Calculated properties

Compound	Space group	Method	Result
PuPa3Li4Se8	R-3m, No. 166	r2SCAN meta-GGA	6d-projected electron count per Pa site in the occupied bands 2.6; 5f-projected electron count per Pa site in the occupied bands 1.8; Pa 5f-band center vs. VBM (occupied states) -1.12 eV; 6d-projected electron count per Pu site in the occupied bands 2.0; 5f-projected electron count per Pu site in the occupied bands 5.5; Pu 5f-band center vs. VBM (occupied states) -0.89 eV
RhHfGe2	Pbam, No. 55	r2SCAN meta-GGA	4p-projected electron count per Ge site in the occupied bands 2.8; Ge 4p-band center vs. EF (occupied states) -4.05 eV
C16H18BrNO2	P2_1, No. 4	r2SCAN+rVV10	2p-projected electron count per N site in the occupied bands 4.0; N 2p-band center vs. VBM (occupied states) -7.06 eV; 4p-projected electron count per Br site in the occupied bands 5.0; Br 4p-band center vs. VBM (occupied states) -2.10 eV
Nb6IrSb	Pm-3	r2SCAN meta-GGA	4d-projected electron count per Nb site in the occupied bands 4.3; Nb 4d-band center vs. EF (occupied states) -2.29 eV; 5d-projected electron count per Ir site in the occupied bands 7.7; Ir 5d-band center vs. EF (occupied states) -3.44 eV; 5s-projected electron count per Sb site in the occupied bands 1.3; Sb 5s-band center vs. EF (occupied states) -11.07 eV